- La2SnI2 (P-3m1), sheet, 2 layers: HSE06+D3 electron affinity (EA) 4.2 eV
- Na2MnTiS4 (P2/m), Fe_Mn defect, 1 out of 4: PBEsol+DMFT long-time d-shell moment in the paramagnet (maximum over sites) 4.386 μ_B, largest equal-time local magnetic moment of any d shell 4.443 μ_B